Simulation summary

We ran hybrid DFT (HSE06) on monoclinic Co$_{6}$Hf$_{4}$Mg$_{3}$Li (Pm, #6) and found that its formation energy is 0.24 eV/atom.
We ran r2SCAN+rVV10 on tetragonal NiCo$_{2}$W (P4/mmm, #123) (remark: doubtful: it includes the strain energy of another functional's geometry) and found that its formation energy is 0.12 eV/atom.
When tetragonal ordered Ti$_{5}$Zn$_{4}$Al$_{0.5}$Ga$_{0.5}$ (I4/mmm, #139) is calculated with DFT-PBEsol, the formation energy is -0.27 eV/atom.
When tetragonal BaSe$_{2}$Te (P$\bar{4}$2$_{1}$m, #113) is calculated with DFT (r2SCAN), the formation energy is -1.25 eV/atom.
When orthorhombic SnSi$_{5}$Ge$_{6}$ (C222, #21) is calculated with DFT (LDA), the formation energy is 0.04 eV/atom.
When orthorhombic cadmium zirconate (Pnma, #62) is calculated with DFT-PBEsol, the formation energy is -2.50 eV/atom.
We ran DFT (r2SCAN) on Ba4Te3S (Pm-3m) and found that its formation energy is -2.14 eV/atom.
When hexagonal Ni$_{7}$Pt (P$\bar{6}$m2, #187) is calculated with MACE-MPA-0 (machine-learned potential), the formation energy is -0.01 eV/atom.
When Li3InSc8Ni4 (I4/mmm) is calculated with PET-OMat-S (machine-learned potential), the formation energy is -0.29 eV/atom.
When Li2SiO3 (Cmc21) is calculated with SevenNet-0+D3(BJ) (machine-learned potential), the formation energy is -2.64 eV/atom. When Li2SiO3 (Cmc21) is measured, the formation enthalpy is -1649.5 kJ/mol, or -2.8493 eV/atom (orthorhombic, 298.15 K).
We ran rev-vdW-DF2 on Zr2Sn3S6Se4 (P3m1) and found that its formation energy is -0.88 eV/atom.
When hexagonal ordered YAs$_{0.5}$Sb$_{0.5}$ (P$\bar{6}$m2, #187) is calculated with SOGGA (remark: doubtful: it includes the strain energy of another functional's geometry), the formation energy is -1.27 eV/atom.
When rhombohedral ordered AlAs$_{0.4}$Sb$_{0.6}$ (R$\bar{3}$m, #166) is calculated with PET-OMAD-S (machine-learned potential), the formation energy is -0.07 eV/atom.
When orthorhombic ordered AlP$_{0.2}$As$_{0.6}$Sb$_{0.2}$ (Imm2, #44) is calculated with optB86b-vdW (remark: doubtful: it includes the strain energy of another functional's geometry), the formation energy is -0.43 eV/atom.
When HfNiGe (P4/nmm) is calculated with optB88-vdW, the formation energy is -0.66 eV/atom.
When hexagonal Cu$_{2}$NBr (P$\bar{6}$m2, #187) is calculated with DFT-PBEsol, the formation energy is 0.61 eV/atom.
When Zn2Al2Te5 (P-3m1) is calculated with PBEsol+D3 (remark: doubtful: it includes the strain energy of another functional's geometry), the formation energy is -0.25 eV/atom.
We ran SevenNet-l3i5 (machine-learned potential) on orthorhombic ordered Cs$_{0.5}$K$_{0.5}$NbO$_{3}$ (Amm2, #38) and found that its formation energy is -2.34 eV/atom.
We ran DFT (LDA) on As2O2Te (I4/mmm) (remark: doubtful: it includes the strain energy of another functional's geometry) and found that its formation energy is -0.63 eV/atom.
We ran DFT (LDA) on trigonal magnesium hexafluorotitanate (P$\bar{3}$1c, #163) (remark: doubtful: it includes the strain energy of another functional's geometry) and found that its formation energy is -3.71 eV/atom.
When BAl4AsSb4 (Imm2) is calculated with DFT-PBEsol, the formation energy is 0.06 eV/atom.
We ran DFT (r2SCAN) on orthorhombic Mo$_{2}$HfN$_{2}$ (Immm, #71) and found that its formation energy is -0.74 eV/atom.
We ran r2SCAN+D3(BJ) on orthorhombic C$_{4}$H$_{11}$NO$_{2}$Te (Pmn2$_{1}$, #31) (remark: doubtful: it relaxed to a cell whose proportions differ from the given one's by over 8%) and found that its formation energy is -0.24 eV/atom.
We ran mBEEF on tetragonal Au$_{5}$Pd$_{4}$ (I4/mmm, #139) (remark: doubtful: it includes the strain energy of another functional's geometry) and found that its formation energy is -0.10 eV/atom.
When Cu2SiTe3 (Imm2) is calculated with DFT (r2SCAN), the formation energy is -0.11 eV/atom.
When triclinic SnZnCu$_{2}$O$_{4}$ (P1, #1) is calculated with rMS-RPBEl (remark: doubtful: it includes the strain energy of another functional's geometry), the formation energy is -0.91 eV/atom.
When tetragonal Al$_{2}$Co$_{3}$Ta (P4/mmm, #123) is calculated with DFT (r2SCAN), the formation energy is -0.39 eV/atom.
When tetragonal Al$_{3}$Cu$_{8}$CoTi$_{4}$ (P4/mmm, #123) is calculated with PET-OMat-S (machine-learned potential), the formation energy is -0.13 eV/atom.
We ran PET-MAD-S 1.6 (machine-learned potential) on ScSiGe (Cmcm) and found that its formation energy is -0.46 eV/atom.
When triclinic Pb$_{2}$Li$_{2}$KCl$_{8}$ (P$\bar{1}$, #2) is calculated with AM05 (remark: doubtful: it includes the strain energy of another functional's geometry), the formation energy is -1.39 eV/atom.
We ran MS-PBEl on hexagonal MoHfSeTe$_{3}$ (P$\bar{6}$m2, #187) (remark: doubtful: it includes the strain energy of another functional's geometry) and found that its formation energy is -0.57 eV/atom.
We ran vdW-DF3-opt2 on Ti2TaAl3 (Cmmm) (remark: doubtful: it includes the strain energy of another functional's geometry) and found that its formation energy is -0.36 eV/atom.